Computed values

Compound; Space group; Functional; Remark; Highest zone-center phonon [cm-1]
Hf2Au2GaAl; P-4m2; HSE06; without LO-TO splitting; 288
lanthanum oxybromide (LaOBr); P4/nmm; r2SCAN; without LO-TO splitting; 455